amorphous SiO$_2$ with a surface OH density of 4.1 nm⁻², band of the antisymmetric Si-C stretch of CH3 bonded to Si (mixed with the skeletal bend at Si bonded to two C and two O; rock of CH3 bonded to Si; one mode per cell) at the reacting site after the step O-H* + SiMe3(OMe) → O-SiMe2(OMe)* + CH4, 1.5 nm² supercell / rev-vdW-DF2 (remark: not checked against measurements; one small patch, and a learned potential made the glass; the product may have lower forms) / I$_{IR}$ per cell (E ⊥ surface): 1.5 km/mol
pristine Si(001)(2×1), band of the Sb-H stretch of SbH2 bonded to Si (the lower in wavenumber of 2 such; one mode per cell) at the reacting site after the step SbH3(g) → SbH2* + H* (at the two atoms of one dimer (bare Si and bare Si)), 2.4 nm² supercell / r²SCAN+rVV10 (remark: not checked against measurements; the product may have lower forms) / I$_{IR}$ per cell (E ⊥ surface): 2.2 km/mol
AlN(10-10) passivated with one NH$_2$ group on every outermost Al and one H atom on every outermost N, band of the Al-N stretch of NH2 bonded to Al (mixed with the motion of the slab's own bonds; the lower in wavenumber of 2 such; 5 modes per cell) at the reacting site before the step N-H* + HfCl4 → N-HfCl3* + HCl, 0.9 nm² supercell / DFT (PBEsol) (remark: not checked against measurements; rough, from few k-points) / in-plane IR intensity per cell (x + y): 51 km/mol
bare (0001) surface of β-Si$_3$N$_4$, band of the C-H stretch of CH3 bonded to two Si (the 2nd highest in wavenumber of 3 such; one mode per cell) at the reacting site after the step SiMe3(NMe2) → SiMe3* + NMe2*, 1.5 nm² supercell / DFT (PBEsol) (remark: not checked against measurements; the product may have lower forms; rough, from few k-points) / in-plane IR intensity per cell (x + y): 120 km/mol
hydroxylated monoclinic HfO2(001), with 7.6 bridging OH per nm², band of the antisymmetric Hf-O stretch of OH bonded to two Hf (3 modes per cell) at the reacting site before the step O-H* + (O)2HfCl2* → (O)3HfCl* + HCl (earlier: HfCl4 binds at O-H and loses Cl as HCl, then the grafted group loses Cl as HCl to another O-H; one surface proton had also moved), 1.1 nm² cell / r²SCAN+rVV10 (remark: not checked against measurements; less sure, as it couples to atoms that were held) / I$_{IR}$ per cell (E ⊥ surface): 33 km/mol
amorphous InGaZnO$_4$ with a surface OH density of 6.9 nm⁻², band of the antisymmetric Ga-C stretch of CH3 bonded to Ga (one mode per cell) at the reacting site before the step O-GaMe2* + H2O → O-GaMe(OH)* + CH4 (earlier: GaMe3 binds at O-H and loses Me as CH4), 1.2 nm² supercell / r²SCAN+rVV10 (remark: not checked against measurements; one small patch, and a learned potential made the glass) / I$_{IR}$ per cell (E ⊥ surface): 2.0 km/mol
Ge(100)-2×1 saturated with one SH and one H per dimer (SH groups aligned on one side of the row), band of the bend of GeH bonded to three Ge (8 modes per cell), 1.3 nm² supercell / r²SCAN+rVV10 (remark: not checked against measurements) / I$_{IR}$ per cell (E ⊥ surface): 1.1 km/mol
hydroxylated α-Al$_2$O$_3$(0001) surface with 15.3 bridging OH groups per nm², band of the rock of CH3 bonded to Si (mixed with the bend of OH bonded to two Al; the 2nd highest in wavenumber of 3 such; 2 modes per cell) at the reacting site after the step O-H* + O-SiMe2(NMe2)* → (O)2SiMe2* + HNMe2 (earlier: SiMe2(NMe2)2 binds at O-H and loses NMe2 as HNMe2), 1.4 nm² supercell / DFT (PBEsol) (remark: not checked against measurements; the product may have lower forms) / I$_{IR}$ per cell (E ⊥ surface): 10 km/mol
pristine Ru(0001) slab, band of the scissor of CH2 bonded to three Ru (one mode per cell) at the reacting site after the step Me* → CH2* + H* (earlier: Me is adsorbed alone), 1.0 nm² supercell / DFT (PBEsol) (remark: not checked against measurements; the product may have lower forms) / I$_{IR}$ per cell (E ⊥ surface): 5.3 km/mol
pristine Ir(111) slab, band of the wag of NH2 bonded to two Ir (the lower in wavenumber of 2 such; one mode per cell) at the reacting site after the step N2H4 → NH2* + NH2* (N2H4 dissociates at its N-N bond), 1.0 nm² supercell / DFT (PBEsol) (remark: not checked against measurements; the product may have lower forms) / I$_{IR}$ per cell (E ⊥ surface): 0.0 km/mol
bare Mo(110), band of the antisymmetric Ru-C stretch of CH2 bonded to C and Ru (2 modes per cell) at the reacting site after the step Ru(dmbd)(CO)3 → Ru(dmbd)(CO)2* + CO* (dmbd = 2,3-dimethylbutadiene), 1.1 nm² cell / DFT (PBEsol) (remark: not checked against measurements; the product may have lower forms) / I$_{IR}$ per cell (E ⊥ surface): 0.4 km/mol